Computed values

[rev-vdW-DF2 on r2SCAN+rVV10 geometries] porous organosilicate glass (SiCOH) with two methyl groups to three Si (modelled as Si27C18O45H54), reaction Si-O + H2O → Si-OH + H-O of one molecule with one Si-O bond, at one 1.63 Å bond picked for a low product, with the attacked Si bonded to 3 O and 1 C, and the leaving O to 2 Si at an angle of 160° to the bond (remark: not checked against measurements; the glass is a bond-switching model): E(pre-reaction complex) − E(empty glass) − E(free molecule) = -0.22 eV
[r2SCAN+rVV10] hydrogenated amorphous SiCN with 39 atomic percent hydrogen (simulated as Si36N22C28H54), reaction Si-CH3 + CH3OH → Si-OCH3 + CH4 of one molecule with one Si-CH3 bond, at one 1.87 Å bond picked for a low transition state, with the attacked Si bonded to 2 N and 2 C, and the leaving C to 3 H and 1 Si at angles of 109°, 110° and 114° to the bond (remark: not checked against measurements; the glass is a bond-switching model): E(pre-reaction complex) − E(empty glass) − E(free molecule) = -0.41 eV
[rev-vdW-DF2 on r2SCAN+rVV10 geometries] B- and P-doped silica glass with B:P:Si = 3:2:14 (simulated as Si28B6P4O75), reaction B-O + H2 → B-H + H-O of one molecule with one B-O bond, at one 1.35 Å bond picked as typical, with the attacked B bonded to 3 O, and the leaving O to 1 B and 1 Si at an angle of 142° to the bond (remark: not checked against measurements; the glass is a bond-switching model): E(pre-reaction complex) − E(empty glass) − E(free molecule) = -0.11 eV
[rev-vdW-DF2 on r2SCAN+rVV10 geometries] Si2N2O in non-crystalline form, reaction Si-O + HF → Si-F + H-O of one molecule with one Si-O bond, at one 1.64 Å bond picked as typical, with the attacked Si bonded to 1 O and 3 N, and the leaving O to 2 Si at an angle of 114° to the bond (remark: not checked against measurements; a learned potential made the glass): E(pre-reaction complex) − E(empty glass) − E(free molecule) = 0.02 eV
[r2SCAN on r2SCAN+rVV10 geometries] Si52N56H16 supercell representing Si-rich amorphous SiN:H with 13 at% H, reaction Si-Si + H2O → Si-OH + H-Si of one molecule with one Si-Si bond, at one 2.58 Å bond picked as typical, with the attacked Si bonded to 3 N and 1 Si, and the leaving Si to 3 N and 1 Si at angles of 100°, 117° and 123° to the bond (remark: not checked against measurements; the glass is a bond-switching model): E(pre-reaction complex) − E(empty glass) − E(free molecule) = 0.45 eV
[r2SCAN on r2SCAN+rVV10 geometries] amorphous SiOCN network in which 11% of the atoms are hydrogen (simulation cell Si40O40N18C10H14), reaction Si-O + HF → Si-F + H-O of one molecule with one Si-O bond, at one 1.66 Å bond picked as typical, with the attacked Si bonded to 2 O, 1 N and 1 C, and the leaving O to 2 Si at an angle of 120° to the bond (remark: not checked against measurements; the glass is a bond-switching model): E(pre-reaction complex) − E(empty glass) − E(free molecule) = -0.38 eV
[r2SCAN on r2SCAN+rVV10 geometries] hydrogenated amorphous silicon carbide (SiC:H) with 42% H (modelled as Si40C44H60), reaction Si-CH3 + H2O → Si-OH + CH4 of one molecule with one Si-CH3 bond, at one 1.88 Å bond picked as typical, with the attacked Si bonded to 4 C, and the leaving C to 3 H and 1 Si at angles of 106°, 108° and 120° to the bond (remark: not checked against measurements; the glass is a bond-switching model): E(pre-reaction complex) − E(empty glass) − E(free molecule) = -0.07 eV
[PBE0-D3(BJ) on r2SCAN+rVV10 geometries] phosphosilicate glass with one P to eight Si (modelled as Si32P4O74), reaction Si-O + NH3 → Si-NH2 + H-O of one molecule with one Si-O bond, at one 1.61 Å bond picked as typical, with the attacked Si bonded to 4 O, and the leaving O to 2 Si at an angle of 156° to the bond (remark: not checked against measurements; the glass is a bond-switching model): E(pre-reaction complex) − E(empty glass) − E(free molecule) = -0.14 eV
[r2SCAN+rVV10] amorphous HfSiO4, reaction Hf-O + H2O → Hf-OH + H-O of one molecule with one Hf-O bond, at one 2.1 Å bond picked for a low transition state, with the attacked Hf bonded to 5 O, and the leaving O to 3 Hf at angles of 97° and 108° to the bond (remark: not checked against measurements; a learned potential made the glass; the search is unsure in glasses with a metal): E(pre-reaction complex) − E(empty glass) − E(free molecule) = -1.27 eV
[PBE0-D3(BJ) on r2SCAN+rVV10 geometries] Al2O3 in non-crystalline form, reaction Al-O + H2O → Al-OH + H-O of one molecule with one Al-O bond, at one 1.72 Å bond picked for a low transition state, with the attacked Al bonded to 4 O, and the leaving O to 3 Al at angles of 127° and 148° to the bond (remark: not checked against measurements; a learned potential made the glass; other bonds change too; the search is unsure in glasses with a metal; includes a lasting rearrangement of the glass): E(pre-reaction complex) − E(empty glass) − E(free molecule) = -0.85 eV
[r2SCAN on r2SCAN+rVV10 geometries] carbon-bridged OSG (SiCOH) with bridging CH2:O = 1:3 (model Si32C16O48H32), reaction Si-C + H2O → Si-OH + H-C of one molecule with one Si-C bond, at one 1.86 Å bond picked as typical, with the attacked Si bonded to 2 O and 2 C, and the leaving C to 2 H and 2 Si at angles of 108°, 110° and 118° to the bond (remark: not checked against measurements; the glass is a bond-switching model): E(pre-reaction complex) − E(empty glass) − E(free molecule) = -0.39 eV
[rev-vdW-DF2 on r2SCAN+rVV10 geometries] amorphous SiBCN with 8% H (modelled as Si28B24N54C8H10), reaction B-N + H2O → B-OH + H-N of one molecule with one B-N bond, at one 1.44 Å bond picked for a low product, with the attacked B bonded to 2 N and 1 C, and the leaving N to 1 H and 2 B at angles of 104° and 114° to the bond (remark: not checked against measurements; the glass is a bond-switching model; this glass's gap and easiest reactions may be those of defects): E(pre-reaction complex) − E(empty glass) − E(free molecule) = -0.14 eV
[rev-vdW-DF2 on r2SCAN+rVV10 geometries] hydrogenated silicon nitride glass (SiN:H, H atomic fraction 20%) represented by Si44N62H26, reaction Si-H + NH3 → Si-NH2 + H2 of one molecule with one Si-H bond, at one 1.49 Å bond picked for a low product, with the attacked Si bonded to 1 H and 3 N, and the leaving H to 1 Si (remark: not checked against measurements; the glass is a bond-switching model): E(pre-reaction complex) − E(empty glass) − E(free molecule) = -0.68 eV
[r2SCAN on r2SCAN+rVV10 geometries] Si30C10O55H30 supercell representing OSG (SiCOH) with 1 terminal methyl per 3 Si, reaction Si-O + HCl → Si-Cl + H-O of one molecule with one Si-O bond, at one 1.62 Å bond picked as typical, with the attacked Si bonded to 4 O, and the leaving O to 2 Si at an angle of 132° to the bond (remark: not checked against measurements; the glass is a bond-switching model): E(pre-reaction complex) − E(empty glass) − E(free molecule) = -0.15 eV
[r2SCAN on r2SCAN+rVV10 geometries] InGaZnO4 in non-crystalline form, reaction In-O + H2O → In-OH + H-O of one molecule with one In-O bond, at one 2.27 Å bond picked as typical, with the attacked In bonded to 6 O, and the leaving O to 2 Ga, 1 Zn and 1 In at angles of 95°, 96° and 96° to the bond (remark: not checked against measurements; a learned potential made the glass; other bonds change too; the search is unsure in glasses with a metal): E(pre-reaction complex) − E(empty glass) − E(free molecule) = 0.46 eV
[r2SCAN+rVV10] SiO2 in non-crystalline form, reaction Si-O + NH3 → Si-NH2 + H-O of one molecule with one Si-O bond, at one 1.65 Å bond picked for a low transition state and for a low product, with the attacked Si bonded to 4 O, and the leaving O to 2 Si at an angle of 157° to the bond (remark: not checked against measurements; a learned potential made the glass): E(pre-reaction complex) − E(empty glass) − E(free molecule) = -0.33 eV
[PBE0-D3(BJ) on r2SCAN+rVV10 geometries] CaMgSi2O6 in non-crystalline form, reaction Mg-O + H2O → Mg-OH + H-O of one molecule with one Mg-O bond, at one 1.91 Å bond picked as typical, with the attacked Mg bonded to 4 O, and the leaving O to 1 Si, 1 Mg and 1 Ca at angles of 98° and 142° to the bond (remark: not checked against measurements; a learned potential made the glass; other bonds change too; the search is unsure in glasses with a metal): E(pre-reaction complex) − E(empty glass) − E(free molecule) = -0.01 eV
[PBE0-D3(BJ) on r2SCAN+rVV10 geometries] amorphous fluorinated silicon oxide (SiOF) with 7 at.% fluorine (simulation cell Si36F8O68), reaction Si-F + HBr → Si-Br + HF of one molecule with one Si-F bond, at one 1.59 Å bond picked for a low transition state, with the attacked Si bonded to 1 F and 3 O, and the leaving F to 1 Si (remark: not checked against measurements; the glass is a bond-switching model): E(pre-reaction complex) − E(empty glass) − E(free molecule) = -0.22 eV
[rev-vdW-DF2 on r2SCAN+rVV10 geometries] a-Si:H (10% H, H12Si108 cell), reaction Si-H + H2 → Si-H + H2 of one molecule with one Si-H bond, at one 1.5 Å bond picked as typical, with the attacked Si bonded to H at 1.50, Si at 2.33, Si at 2.35 and Si at 2.48 Å, and the leaving H to 1 Si (remark: not checked against measurements; a learned potential made the glass; some cells of the glass have a lower form): E(pre-reaction complex) − E(empty glass) − E(free molecule) = 0.16 eV
[r2SCAN+rVV10] hydrogenated amorphous SiCN with 21 atomic percent hydrogen (simulated as Si46N32C26H28), reaction Si-N + H2O → Si-OH + H-N of one molecule with one Si-N bond, at one 1.81 Å bond picked as typical, with the attacked Si bonded to 3 N and 1 C, and the leaving N to 3 Si at angles of 113° and 121° to the bond (remark: not checked against measurements; the glass is a bond-switching model; other bonds change too; this glass's gap and easiest reactions may be those of defects): E(pre-reaction complex) − E(empty glass) − E(free molecule) = -0.38 eV
[r2SCAN on r2SCAN+rVV10 geometries] GeS2 in non-crystalline form, reaction S-S + HF → S-F + H-S of one molecule with one S-S bond, at one 2.06 Å bond picked for a low transition state, with the attacked S bonded to 2 S, and the leaving S to 1 S and 1 Ge at an angle of 96° to the bond (remark: not checked against measurements; a learned potential made the glass): E(pre-reaction complex) − E(empty glass) − E(free molecule) = -0.23 eV
[PBE0-D3(BJ) on r2SCAN+rVV10 geometries] amorphous Si44O66 cell representing SiOₓ at x = 1.5, reaction Si-Si + NH3 → Si-NH2 + H-Si of one molecule with one Si-Si bond, at one 2.29 Å bond picked as typical, with the attacked Si bonded to 2 O and 2 Si, and the leaving Si to 1 O and 3 Si at angles of 101°, 104° and 110° to the bond (remark: not checked against measurements; the glass is a bond-switching model): E(pre-reaction complex) − E(empty glass) − E(free molecule) = -0.60 eV
[r2SCAN+rVV10] HfO2 in non-crystalline form, reaction Hf-O + H2 → Hf-H + H-O of one molecule with one Hf-O bond, at one 1.92 Å bond picked for a low transition state, with the attacked Hf bonded to 7 O, and the leaving O to 2 Hf at an angle of 113° to the bond (remark: not checked against measurements; a learned potential made the glass; the search is unsure in glasses with a metal): E(pre-reaction complex) − E(empty glass) − E(free molecule) = -0.05 eV
[r2SCAN on r2SCAN+rVV10 geometries] GeO2 in non-crystalline form, reaction Ge-O + H2O → Ge-OH + H-O of one molecule with one Ge-O bond, at one 1.75 Å bond picked for a low transition state, with the attacked Ge bonded to 4 O, and the leaving O to 2 Ge at an angle of 126° to the bond (remark: not checked against measurements; a learned potential made the glass): E(pre-reaction complex) − E(empty glass) − E(free molecule) = -0.60 eV
[rev-vdW-DF2 on r2SCAN+rVV10 geometries] HfAl2O5 in non-crystalline form, reaction Al-O + NH3 → Al-NH2 + H-O of one molecule with one Al-O bond, at one 1.79 Å bond picked as typical, with the attacked Al bonded to 4 O, and the leaving O to 1 Al and 2 Hf at angles of 120° and 128° to the bond (remark: not checked against measurements; a learned potential made the glass; other bonds change too; the search is unsure in glasses with a metal): E(pre-reaction complex) − E(empty glass) − E(free molecule) = 0.34 eV
[rev-vdW-DF2 on r2SCAN+rVV10 geometries] amorphous SiO2 with one OH group per six Si atoms (Si36O75H6 model), reaction Si-OH + H2O → Si-OH + H2O of one molecule with one Si-OH bond, at one 1.62 Å bond picked for a low product, with the attacked Si bonded to 4 O, and the leaving O to 1 H and 1 Si at an angle of 116° to the bond (remark: not checked against measurements; the glass is a bond-switching model): E(pre-reaction complex) − E(empty glass) − E(free molecule) = -0.03 eV